| Crystal | Symmetry | Method | Remark | ΔE_mix vs. F-43m ZnTe and F-43m BeTe [meV atom⁻¹] |
|---|---|---|---|---|
| BeZnTe2 (beryllium zinc telluride) | P-4m2 | WC | doubtful: it includes the strain energy of another functional's geometry | 18.41 |